Computed values

compound, case, functional, remark, "segregation energy at the most favourable site relative to the corresponding bulk NiAl site, negative if bound [eV]"
symmetric Σ7 (321)[-111] tilt grain boundary in NiAl (CsCl structure) decorated with Ti on Ni sites, solute concentration per unit boundary area: 1.09 nm⁻², RPBE, not checked against measurements, -1.01